| crystal | space group | system | method | result |
|---|---|---|---|---|
| monoclinic TaNbS4 | P2/m | - | DFT (r2SCAN) | width of the hyperbolic range of photon energy 0.11 eV; chroma C* 23; lightness L* 69; redness a* 1; yellowness b* 23; share of sunlight that a flat surface absorbs 55 % |
| rhombohedral Li7TaO6 | R3 | - | DFT (r2SCAN) | mean lattice thermal conductivity with one isotope of each element at 300 K by the Boltzmann equation in r2SCAN 3.70 W/(m K); share of the heat-carrying phonons' scattering that is by four-phonon collisions at 300 K by the Boltzmann equation in r2SCAN 11 % |
| rhombohedral Y2SnSe | R-3m | - | DFT (r2SCAN) | width of the hyperbolic range of photon energy 0.00 eV; chroma C* 3; lightness L* 69; redness a* 0.00; yellowness b* 3; least plasma energy over polarisations 2.22 eV |
| monoclinic KB3O5 | C2 | - | r2SCAN+rVV10 | volume 11.3 Å³/atom |
| cubic CsSnBr3 | - | - | evGW0 | calculated band gap 1.27 eV |
| rhombohedral K3Cu3Bi2 | R-3m | - | r2SCAN+rVV10 | density 5.33 g/cm³; energy above competing phases 155 meV/atom; cohesive energy 2.68 eV/atom |
| BaSnTeS | P4mm | start: r²SCAN | G0W0@r2SCAN | least direct gap by G0W0 from r2SCAN 1.03 eV; excess of the least direct gap over the band gap by G0W0 from r2SCAN 0.08 eV |
| trigonal CaSn2S3 | P-3m1 | - | DFT (r2SCAN) | volume 24.4 Å³/atom |